Measurements on Mn3Si (Heusler type, Fm-3m) at ambient pressure find an ordered moment of 2 μB (for Mn, Mn I site, approximate). Calculations on Mn3Si (Pm-3n) (at 8 GPa) with PBEsol+SOC yield a density of states within about 0.2 eV of the Fermi level of 1.389 states/eV per atom, a largest spin moment on one atom of 0.486 μB and a largest orbital moment on one atom, in size of 0.008 μB.

With hybrid DFT (HSE06), we obtain for AuSi$_{4}$Sb$_{2}$ (C2/m) (+2% biaxial strain in (001), no Poisson relaxation) a density of states within about 0.2 eV of the Fermi level of 0.258 states/eV per atom, an energy relative to the unstrained cell of 9.634 meV/atom and a mean in-plane stress, positive in tension of 3.341 GPa.